Formula	Space group	Case	Method	F adsorption energy (RPBE) [eV]
(101) fct iron platinum surface	-	slab: large	RPBE	-0.46
(0001) Ru3Rh surface	P-3m1	slab: large	RPBE	-0.08
Ti3PtAu2BN2	P-3m1	(0001) surface	RPBE	1.12
(0001) AgHfTi2S6 surface	P-31m	slab: large	RPBE	0.29